DFT results

* orthorhombic Cu6SnTeSe4S4 in Imm2, no. 44: HSE06 formation energy -0.19 eV per atom
* CdTiTeO6 in P312: r²SCAN (remark: doubtful) directionally averaged hole effective mass (harmonic mean) 2.078 mₑ
* trigonal In3Al3P2Sb4 in P3m1, no. 156: MACE-MPA-0 (machine-learned potential) (remark: without LO-TO splitting) highest Γ-point phonon frequency 389 cm^-1
* monoclinic ordered In0.5Ga0.5As0.25Sb0.75 in Pm, no. 6: HISS average volume per atom 29.6 A^3/atom